Calculated properties

r2SCAN+rVV10 gives trigonal AcH2Br [P-3m1] a computed minimum direct band gap with spin-orbit coupling of 3.78 eV.
r2SCAN with HSE06 band edges gives V_Ag in orthorhombic Ag2GeS3 [Cmc21] a (0/−) level relative to the valence band maximum of 0.12 eV and a (0/−) level's depth below the conduction band minimum of 1.52 eV.